W(CO)6(ads) on β-Si3N4(0001), surface termination 6.0 NH2/nm² + 6.0 NH/nm², undissociated, 0.67 molecules/nm² by HSE06-D3//r2SCAN+rVV10 (remark: not checked against measurements; at best metastable, as a reacted form is lower in r2SCAN+rVV10) => binding energy to the surface (negative if bound) -0.50 eV
pristine Ru(0001), reaction [C6H15O3Si]* + HfI4 → I* + [C6H15O3Si]HfI3* at a full inhibitor layer of trimethoxy(propyl)silane (bound by Si(nPr)(OMe)3 → SiC6H15O3* + ½ H2; 1.9 per nm²), at a gas pressure of 10 Pa, in a 1.57 nm² simulation cell by transition-state theory on optB88-vdW//r2SCAN+rVV10 (remark: not checked against measurements; from a constrained structure, not a true saddle; the top may be a constrained point on the way into the layer; with estimated vibrations) => log10 of the forward rate constant from the adsorbed state (s⁻¹) at 250 °C 11.4
SiHMe3 adsorbed on hydroxylated monoclinic HfO2(-111), with 2.3 terminal OH and 2.3 bridging OH per nm², undissociated, 0.76 molecules/nm² by r2SCAN+rVV10 => surface distortion energy 0.08 eV, E_def(adsorbate) 0.07 eV, interaction energy of the deformed adsorbate and surface -0.95 eV, nonlocal correlation contribution to the adsorption energy (dispersion) -0.37 eV
pristine Cu(111), bis(ethylcyclopentadienyl)ruthenium adsorbed on a full inhibitor layer of butanethiol (bound by BuSH → C4H9S* + ½ H2; 6.1 per nm²), slab cell with a surface area of 1.48 nm² by rev-vdW-DF2//r2SCAN+rVV10 (remark: not checked against measurements) => molecular adsorption energy (negative if bound) -0.42 eV
amorphous SiO2 with a surface OH density of 4.1 nm⁻², B atom (in BCl2; bonded to 2 Cl, and to O of the surface) of the adsorbed product of the step O-H* + BCl3 → O-BCl2* + HCl, areal coverage of 0.69 per square nanometer by HSE06 ΔSCF on r2SCAN+rVV10 geometries (remark: not checked against measurements; one small patch, and a learned potential made the glass; the surface is metastable, as it has a lower form; the product may have lower forms) => boron 1s core-electron binding energy shift (ΔCEBE) from B bonded to 3 Cl in gaseous BCl3 -0.58 eV
amorphous form of In2O3, O atom (bonded to 3 In at 2.09 to 2.22 Å), undefected host, quenched structure no. 1 by LAK on r2SCAN geometries (remark: such values missed their lab check; a learned potential made the glass) => oxygen-17 quadrupolar coupling C_Q -2.79 MHz
gas-phase dissociative electron attachment e⁻ + MoOCl(OiPr) → MoOCl + OiPr⁻ by ωB97M-V//ωB97X-D3(BJ) (remark: not checked against measurements) => thermodynamic energy threshold E_thr at 0 K 2.47 eV
magnesium-doped tetragonal ZrO2 (space group P42/nmc) with Mg on 6.25% of its cation sites and compensating vacancies on 3.12% of its O sites, polar-phase (111) in-plane lattice, ε∥ = -2%, this phase in its lowest-energy epitaxial orientation, single quasirandom Zr30Mg2O62 supercell by r2SCAN (remark: the same calculation in r2SCAN+rVV10 missed its lab check) => mean static dielectric constant at fixed strain 38.6, static ε^S33 in the film frame, fourfold axis at ~55° to the film normal 42.3, lowest eigenvalue of the clamped static dielectric tensor 20.2, middle eigenvalue of the static dielectric tensor at fixed strain 42.7, ε_max^S (static, largest principal value) 52.7